[DFT (PBEsol)] Cu8Al in C2/m, monoclinic: enthalpy of formation = -0.09 eV atom⁻¹
[r2SCAN meta-GGA] CuSbTe3 in Cmc21, orthorhombic: enthalpy of formation = -0.06 eV atom⁻¹
[BEEF-vdW] PtAgCu6 in P4/mmm, tetragonal: enthalpy of formation = -0.04 eV atom⁻¹
[r2SCAN meta-GGA] Ga5PAs4 in Imm2, orthorhombic: enthalpy of formation = -0.47 eV atom⁻¹
[AM05] LaRh2Si2 in I4/mmm (remark: doubtful: it includes the strain energy of another functional's geometry): enthalpy of formation = -1.11 eV atom⁻¹
[optB88-vdW] YTiGe in P4/nmm, tetragonal (remark: doubtful: it includes the strain energy of another functional's geometry): enthalpy of formation = -0.69 eV atom⁻¹
[HSE06 hybrid DFT] CdMg7S6Se2 in P3m1: enthalpy of formation = -1.41 eV atom⁻¹
[DFT (PBEsol)] CuHg2GaSe4 in Aem2: enthalpy of formation = -0.34 eV atom⁻¹